When tetragonal CaNa$_{2}$P$_{4}$O$_{12}$ (space group P4/nbm) (gap: HSE06, wavelength: 589, thickness: 500) is calculated with r²SCAN with independent particles and HSE06's gap, the polarization anisotropy of the absorption onset is 0.10 eV, the α(589 nm) is 0.00 per μm, the photovoltaic efficiency limit for an absorber thickness of 500 nm is 0.0 %, the ion-clamped dielectric constant within the independent-particle approximation (IPA) is 2.48 and the ν$_{d}$ is 82.1.

When the (110) facet of AlAs (aluminum arsenide) is calculated with r²SCAN+rVV10, the surface formation energy is 0.99 J m-2.

When the (110) surface of tetragonal TlInTe2 (space group I4/mcm) is calculated with r2SCAN, the ionization potential (IP) is 4.65 eV.

We ran r²SCAN+rVV10 on ZnBeO2 (space group I-42d) and found that its ρ is 4.96 g cm⁻³, its E$_{hull}$ (compound itself excluded from the hull) is 38 meV per atom and its E$_{coh}$ is 5.12 eV per atom.

When Mg5Ga2 (space group Ibam) is calculated with anisotropic Eliashberg theory in r²SCAN, the anisotropic Eliashberg T$_{c}$ (r2SCAN, with any spin-orbit correction) is 0.3 K.

We ran Meep, on r²SCAN with the gap of HSE06 on MgHfN2 (space group I41/amd) and found that its metalens zone efficiency at 633 nm is 73 %.

When tetragonal LiBeAs (lithium beryllium arsenide) (space group P4/nmm) is calculated with r²SCAN+rVV10, the modulus of rigidity is 39 GPa and the Young's modulus is 95 GPa.

When tetragonal LaRhP (lanthanum rhodium phosphide) (space group I4$_{1}$md) is calculated with r2SCAN, the degree of cancellation of the positive thermal expansivity contribution by negative-γ phonon modes at T = 300 K (r2SCAN meta-GGA) is 0.00 % and the mean linear thermal expansion coefficient at 300 K within the full quasi-harmonic approximation (r2SCAN) is 9.5 10⁻⁶/K.

When orthorhombic Ca$_{3}$SnF$_{2}$ (calcium tin fluoride) (space group Pnma) is calculated with r2SCAN, the heat of formation is -2.50 eV per atom.

When rhombohedral CaGa$_{2}$I$_{6}$ (calcium gallium iodide) (space group R3) (start: r²SCAN) is calculated with GW (G0W0 from r²SCAN), the computed band gap is 4.18 eV.

When Th2C (space group R-3m) is calculated with r2SCAN, the heat of formation is -0.27 eV per atom.

When Ra3Cr2Se6 (space group R-3c) is calculated with HSE06, the computed lowest direct bandgap is 1.71 eV.

When tetragonal Co$_{4}$Ca$_{2}$Ge$_{3}$P (space group P4mm) is calculated with r²SCAN+rVV10, the modulus of rigidity is 73 GPa and the Young's modulus is 178 GPa.

We ran Boltzmann equation in r²SCAN on trigonal Gd$_{3}$As$_{2}$Te (space group P$\bar{3}$m1) and found that its off-diagonal fraction κ$_{OD}$/κ$_{L}$ at 300 K (BTE, r2SCAN) is 0.71 % and its mean phonon Γ/ω at 300 K (r2SCAN BTE) is 0.43 %.

When cubic K$_{4}$GeSe$_{4}$ (space group P$\bar{4}$3n) is calculated with r²SCAN+rVV10, the frequency of the lowest Γ-point optical mode is 30 cm^-1, the top of the phonon spectrum at Γ with the LO–TO correction applied is 292 cm^-1 and the 1/ε$_{∞}$ − 1/ε_0 is 0.1191.

When Sr2MgGe2O7 (space group P-421m) is calculated with r²SCAN+rVV10, the ρ is 4.31 g cm⁻³, the E$_{hull}$ (compound itself excluded from the hull) is 3 meV per atom and the E$_{coh}$ is 5.44 eV per atom.

When rhombohedral Ga$_{6}$MoO$_{12}$ (gallium molybdenum oxide) (space group R$\bar{3}$) is calculated with r2SCAN, the heat of formation is -1.98 eV per atom.

We ran r²SCAN+rVV10 on trigonal Ti$_{3}$TeS$_{5}$ (space group P3m1) and found that its heat of formation is -1.40 eV per atom.

We ran r²SCAN+rVV10 on the (010) facet of orthorhombic ErSi (erbium silicide) (space group Cmcm) and found that its surface formation energy is 1.36 J m-2.

When the A15 AuZr$_{3}$ (221) surface is calculated with r2SCAN, the work function Φ is 3.50 eV.

When rhombohedral GdInSe$_{2}$ (gadolinium indium selenide) (space group R$\bar{3}$m) is calculated with r2SCAN, the average volume per atom is 29.2 A^3/atom.

We ran Boltzmann equation in the hybrid HSE06 on triclinic Sr$_{2}$Sc$_{2}$B$_{4}$O$_{11}$ (space group P$\bar{1}$) and found that its mode-averaged phonon linewidth normalized by frequency at 300 K with the HSE06 hybrid functional is 9.2 %.

We ran r2SCAN on Ca2CuSi (space group Amm2) and found that its modulus of rigidity is 28 GPa and its Young's modulus is 70 GPa.

We ran AMSET (on r²SCAN's bands) on orthorhombic CsPbI$_{3}$ (cesium lead iodide) (space group Pnma) and found that its electron drift mobility in the photodiode is 6.6 cm2/V·s and its μ$_{h}$ (photodiode) is 2.3 cm2/V·s.